DFT results

Task: estimate the rVV10 result for the (11-20) surface of ZnInAsSe [R3m] (16.7 Å film).
Answer: ionization potential 5.19 eV

Task: estimate the DFT-PBEsol result for a two-dimensional (2D) nanosheet of ordered GaSe0.5S0.5.
Answer: ionization potential 5.99 eV

Q: What does DFT-r2SCAN give for a (010) slab of cadmium zinc telluride (CdZn2Te3) [Imm2, no. 44] (t_film = 13.2 Å)?
A: The ionization potential is 5.46 eV.

Q: What does DFT-HSE06 give for a (010) slab of mercury zinc telluride (HgZn2Te3) [Cc, no. 9] (t_film = 13.2 Å)?
A: The ionization potential is 5.56 eV.

Q: What does WC give for the (110) surface of Cs2MnCl6 [Fm-3m] (14.3 Å film)?
A: The ionization potential is 6.47 eV.

Task: estimate the MVS result for a (100) slab of mercury sulfide (HgS) [Pmn2_1, no. 31] (t_film = 15.3 Å).
Answer: ionization potential 5.98 eV
In experiments on HgS (phase not stated), the ionisation energy is 5.9 eV (photoelectric threshold).

Q: What does vdW-DF2 give for a (100) slab of beryllium zinc sulfide (BeZn3S4) [I-42m, no. 121] (t_film = 7.8 Å)?
A: The ionization potential is 6.61 eV.

Task: estimate the AM05 result for the (010) GaIn4As4Sb surface [Imm2, no. 44] (t_film = 8.6 Å).
Answer: ionization potential 4.51 eV

Q: What does DFT-HSE06 give for a thin (10-10)-oriented layer of magnesium cadmium zinc sulfide (MgCd3Zn2S6) (thickness ≈ 12 Å, indexed as {11-20} in the underlying hexagonal cell, O substituted for the outermost S)?
A: The ionization potential is 6.60 eV.

Task: estimate the DFT-PBEsol result for a (010) slab of magnesium cadmium mercury selenide (Mg2CdHgSe4) [Cm, no. 8] (t_film = 10.7 Å).
Answer: ionization potential 5.86 eV

Task: estimate the DFT-r2SCAN result for a thin (010)-oriented layer of Ge3O4 (thickness ~12 Å, S replacing the outermost O atoms).
Answer: ionization potential 5.05 eV

Q: What does r2SCAN+rVV10 give for a sheet of Hf3Zr2S4Se6?
A: The ionization potential is 6.16 eV.